Computed values

* Cr3NiP4 in P-1: PET-OMat-S (machine-learned potential) (remark: not the ground state) arithmetic mean of the Voigt and Reuss shear moduli 100.2 GPa, Hill-averaged Young's modulus 245.5 GPa, ω_max(Γ) of the simulation cell 427.2 1/cm, E − E(Pm ordering) 15.30 meV atom⁻¹, Poisson's ratio from the Hill-averaged bulk and shear moduli 0.225, longitudinal wave speed cL in a polycrystal 7.049 km s⁻¹